r²SCAN with HSE06 band edges run on MgMoN2 [#194], Co(Mg) center, optimal growth conditions for forming the defect finished: defect formation energy at mid-gap = 1.13 eV
r²SCAN+rVV10 run on (001)-oriented Mg5Se4Te surface [#119], outermost layer half a plane of Te, subsurface Mg finished: surface formation energy = 0.9 J m-2
r2SCAN run on (111)-oriented TiW3 surface [#225], outermost layer Ti, subsurface W finished: E_vac − EF = 3.5 eV
r2SCAN run on (0001)-oriented Mg17Y2 surface [#166], outermost layer Mg, subsurface 3 Mg finished: E_vac − EF = 3.9 eV
r2SCAN run on (210)-oriented Al3C4Y5 surface [#127], outermost layer Al (out of AlC), subsurface Y (out of Y3Al), C (out of AlC) and C finished: E_vac − EF = 3.6 eV
r²SCAN+rVV10 run on (100)-oriented As3In4P surface [#25], outermost layer In2As2, subsurface In2AsP, from the bulk band edges finished: electron affinity = 4.8 eV
r²SCAN+rVV10 run on C10H14N8O4S2 [P21/c], self-trapped hole finished: polaron stabilization energy = 0.64 eV, level position above the VBM = 1.18 eV, structural distortion energy ΔE_dist = 0.54 eV, hopping barrier = 0.17 eV
r²SCAN+rVV10 run on P2Se [#11] finished: E_form = 0.0 eV per atom
r2SCAN run on (10-10)-oriented Mg2Pd3Sn surface [#164], outermost layer half a plane of PdSn, subsurface MgPd finished: surface formation energy = 1.2 J m-2
r2SCAN run on rock-salt ScAs [Fm-3m], (110) surface, ending in half a plane of ScAs over ScAs finished: azimuthally averaged tensile surface stress = 0.8 N/m
r²SCAN+rVV10 run on (10-1)-oriented CeGeKSe4 surface [#4], outermost layer Ce, subsurface Se finished: computed surface band gap = 0.90 eV
r²SCAN with HSE06 band edges run on P4SiSnZn2 [#82], V(P) center finished: zero-phonon energy for electron capture at a centre of charge +1 = 1.09 eV, reorganisation energy λ for electron capture by a centre of charge +1 = 0.19 eV, ⟨ħω⟩ (e⁻ capture, initial q = +1) = 31 meV, lower bound to the Huang-Rhys S factor for electron capture at a centre in charge state +1 = 6.1, classical NMP barrier (e⁻ capture, initial charge state +1) = 1.05 eV, PL peak position for radiative electron capture by the +1 charge state = 0.90 eV
r²SCAN+rVV10 run on Al0.867Mn0.133Sb [#216], randomly substituted solid solution finished: average volume per atom = 29 Å³/atom
r²SCAN+rVV10 run on C14H20N2NaO2P [#9], neutral V(N) center, 4a site (0.45, 0.53, 0.14), N-rich conditions finished: defect formation energy (no ionic relaxation) = 4.03 eV, change in total magnetic moment = 1 μ_B
r²SCAN+rVV10 with HSE06 band edges run on AsIn3Se3 [#8], Cl(Se) center, Wyck. 2a, frac. coords. 0.18 0 0.09 finished: trap level Et − Ev (+1/0) = 0.89 eV, trap depth Ec − Et (+1/0) = 0.01 eV
r2SCAN run on Ir3Si5Y2 [#72], neutral V(Y) center, Y-rich limit finished: energy of formation = 4.8 eV